Simulation summary

When one Si atom on free-standing monolayer h-BN with a divacancy (where it lands) is calculated with HSE06-D3(BJ) on r2SCAN+rVV10 geometries, the calculated HOMO–LUMO gap at the Γ point in a periodic sheet of 70 atoms is 3.21 eV.
We ran HSE06-D3(BJ) on r2SCAN+rVV10 geometries on one C atom on isolated single-sheet h-BN with a divacancy defect (TS geometry for crossing the membrane) (remark: the top is a crossing of two spin states, not a saddle) and found that its calculated HOMO–LUMO gap at the Γ point in a periodic sheet of 70 atoms is 1.70 eV.
We ran r2SCAN+rVV10 on one Ne atom on free-standing monolayer 1H-WSe2 with one Se vacancy in the upper face (at the transition state for passing through) (remark: bonds of the sheet break open; new bonds form within the sheet) and found that its calculated HOMO–LUMO gap at the Γ point in a periodic sheet of 80 atoms is 0.47 eV.